Simulation summary

formula & space group & functional & remark & result \\
\hline
MgHgSn2Sb4 & I-4 & HISS & - & calculated smallest valence-to-conduction band gap at the same k-point 0.509 eV; hole conductivity effective mass (directional harmonic mean) 0.086 m_0 \\
AuSnCo6In4 & P3m1 & MACE-MPA-0 (machine-learned potential) & without LO-TO splitting & highest optical phonon frequency at Γ 230 cm-1 \\